gas-phase reaction Al(MeCp) → Al + MeCp by ωB97M-V//PBE0-D3(BJ) (remark: not checked against measurements) => reaction enthalpy at 298 K 392.5 kJ/mol
gas-phase reaction RhCp(CO)2 → RhCp(CO) + CO by rev-vdW-DF2//PBE0-D3(BJ) (remark: not checked against measurements; a ground state's spin is unsure) => reaction enthalpy at 298 K 245.7 kJ/mol
gas-phase reaction Hf(tBu)Cl3 → HfHCl3 + Me2C=CH2 by r²SCAN-D4//PBE0-D3(BJ) (remark: not checked against measurements) => reaction enthalpy at 298 K 118.8 kJ/mol
gas-phase reaction Al(NMe2)3 + H2S → Al(NMe2)2(SH) + HNMe2 by ωB97M(2)//PBE0-D3(BJ) (remark: not checked against measurements) => reaction enthalpy at 298 K -27.5 kJ/mol
TiF4 + CH3CH(CH3)OH → Ti(CH3CH(CH3)O)F3 + HF (protonolysis, gas phase) by PW6B95-D3(BJ)//ωB97X-D3(BJ) (remark: the same calculation in ωB97M-V missed its lab check on transition metals' reaction enthalpies) => reaction enthalpy at 298 K 12.3 kJ/mol
gas-phase reaction InEt → InH + C2H4 by ωB97M(2)//PBE0-D3(BJ) (remark: not checked against measurements) => reaction enthalpy at 298 K 103.7 kJ/mol
gas-phase reaction PH2(NiPr2) → PH + HNiPr2 by PBE0-D3(BJ) (remark: not checked against measurements) => reaction enthalpy at 298 K 197.1 kJ/mol, reaction entropy at 298 K and 1 bar 159 J/(mol K)
addition reaction WO2Cl2 + HI → WO(OH)Cl2I in the gas phase by CCSD(T)//ωB97X-D3(BJ) (remark: not checked against measurements) => reaction enthalpy at 298 K -19.3 kJ/mol
gas-phase reaction Si(OEt)4 → Si(OH)(OEt)3 + C2H4 by ωB97M(2)//PBE0-D3(BJ) (remark: not checked against measurements) => reaction enthalpy at 298 K 58.6 kJ/mol
gas-phase reaction SiCl(CH3)3 + Si(OH)2(OSiH3)2 → Si(CH3)3(OSi(OH)(OSiH3)2) + HCl, second reactant: a molecular model of a geminal silanol; surface modeled: silica by r²SCAN-D4//ωB97X-D3(BJ) (remark: not checked against measurements) => reaction enthalpy at 298 K -17.4 kJ/mol
gas-phase reaction VOCl3 + HF → VOFCl2 + HCl by ωB97M-V//PBE0-D3(BJ) in PySCF (remark: not checked against measurements) => reaction enthalpy at 298 K -12.2 kJ/mol
the gas-phase reaction MoO2I2 → MoOI2 + O by PBE0-D3(BJ) (remark: not checked against measurements) => reaction enthalpy at 298 K 566.0 kJ/mol, reaction entropy at 298 K and 1 bar 158 J/(mol K)
gas-phase reaction GaH2Me → GaH + CH4 by CCSD(T)//PBE0-D3(BJ) (remark: not checked against measurements) => reaction enthalpy at 298 K 41.4 kJ/mol
gas-phase reaction CH3CHCHCCH → CH2CHCHCCH + H by r²SCAN-D4//PBE0-D3(BJ) => reaction enthalpy at 298 K 319.7 kJ/mol
gas-phase reaction IrCp(CO)2 → IrCp(CO) + CO by RPBE//PBE0-D3(BJ) (remark: not checked against measurements; a ground state's spin is unsure) => reaction enthalpy at 298 K 269.0 kJ/mol
gas-phase reaction CH3N(CH3)CHCH2 → CH3NCHCH2 + CH3 by ωB97M(2)//PBE0-D3(BJ) => reaction enthalpy at 298 K 295.2 kJ/mol